A (100)-oriented surface of MgZn4Se5 (I-4) (d_slab = 13.5 Å) was studied in HSEsol, where its electron affinity equals 4.34 eV. A sheet of BiSb2GaSe6 (Cm) (thickness of 2 layers) was studied in BEEF-vdW (remark: doubtful), where its electron affinity equals 5.20 eV. Within r2SCAN+D3(BJ), a sheet of MgGa2Te4 (R-3m) (1L) is found to have an electron affinity of 4.12 eV. Within LDA, a (101)-oriented surface of RbIF (I4/mmm) (d_slab = 8.1 Å) is found to have an electron affinity of 3.09 eV. A (001)-oriented surface of orthorhombic calcium metagermanate perovskite (d_slab = 5.3 Å) was studied in r2SCAN, where its electron affinity equals 2.26 eV. The (11-20) surface of MgCd3S3Se (P3m1) (4.1 Å film) was studied in HSE06, where its electron affinity equals 3.32 eV. A (010) film of Ga3PAs2 (~10 Å thick ({10-10} of the parent hexagonal lattice), outermost As replaced by Sb) was studied in HSEsol, where its electron affinity equals 3.72 eV. Within vdW-DF-cx, a (110)-oriented surface of Sr2PtH6 (Cmce) (d_slab = 5.1 Å) is found to have an electron affinity of 1.75 eV.